Calculated properties

Calculations on an O vacancy near the interface of SiO2 on the polar faces of 4H-SiC (model 3) (2.3 Å into the amorphous SiO2 from interface 2, the C face, (000-1), of 4H-SiC against SiO2, at a site bonded to 2 Si) with DFT-HSE06 (remark: one site in one model; shallow levels aren't counted) yield a stable charge state q for all Fermi levels in the 4H-SiC gap of 0.00 e.